First-principles data

[RPBE] rock-salt hafnium carbide, +2% biaxial strain in (001), no Poisson relaxation (remark: without LO-TO splitting): maximum zone-center phonon frequency (no LO-TO splitting) = 418 1/cm
[GGA-PBE] orthorhombic gold(III) selenide (Au2Se3) [Fdd2] (remark: without LO-TO splitting): maximum zone-center phonon frequency (no LO-TO splitting) = 220 1/cm